First-principles data

[TPSS] NaLi2Rh3S6 in R-3 (remark: doubtful: it includes the strain energy of another functional's geometry): formation energy = -0.8 eV per atom
[r2SCAN] AlCdNO in Pmc21, #26, cell parameters taken from ZnAlNO (remark: doubtful): harmonic average of the effective mass of holes over crystal directions = 0.967 m₀
[PBEsol+DMFT] NiSnBi in R-3m: calculated energy band gap = 0.0 eV
[HSE06] TlLi2BiCl6 in R-3, at 2 GPa: mean atomic volume = 27 A^3/atom
[r2SCAN+rVV10] Ti2NbSSe5 in P3m1, #156: formation energy = -1.2 eV per atom
[PBEsol] BiNa2SbO4 in C2, #5: mean atomic volume = 15 A^3/atom
[SevenNet-l3i5 (machine-learned potential)] scheelite-type VScO4 in I41/a, #88, (001) in-plane biaxial strain of +1%: strain energy per atom = 1.999 meV/atom, average in-plane stress (tensile positive) = 2.889 GPa
[PBEsol] InRbS2 in R-3m, #166, cell parameters taken from RbRhS2: Voigt–Reuss–Hill shear modulus = 37.33 GPa, Young's modulus E in the Hill approximation = 100.9 GPa, elastic constant C11 = 156.4 GPa, elastic constant C12 = 79.24 GPa, elastic constant C13 = 97.17 GPa
[PBEsol] La5P4As in Immm: mean atomic volume = 27 A^3/atom
[SevenNet-0 (machine-learned potential)] Mo2Y5O12 in C2/m, #12, uniaxial strain ∥ [100]: +3%, transverse dimensions constant: strain energy per atom = 9.097 meV/atom, σ_uniaxial (tensile > 0) = 6.897 GPa
[r2SCAN] Mn2SnPb3 in Fmm2, +2.4% biaxial strain in the (001) plane: average DOS within approximately ±0.2 eV of the Fermi level = 0.638 states/eV per atom, electron spin polarization in an energy window around EF = -37.13 %, highest spin moment of any atom = 3.830 Bohr magnetons
[r2SCAN] NiMg2O4 in Imma, #74: lattice parameter along the a axis = 5.785 angstrom, unit-cell parameter b = 5.797 angstrom, unit-cell parameter c = 8.356 angstrom, calculated density = 4.060 g cm⁻³, avg. NN distance rNN = 1.905 angstrom